DFT results

When the point defect Tc_Si in alpha-quartz SiO2 (charge +2, spin 1/2, about C2 symmetry, nucleus: Tc with 4 O at 1.74 to 1.75 Å, part of the defect and with the most spin) is calculated with r2SCAN on HSE06 geometries (remark: transition-metal guests' couplings missed their lab check; the orbital term is left out, and may be large), the axial ⁹⁹Tc hyperfine coupling b (A∥ = a + 2b) is 103 MHz.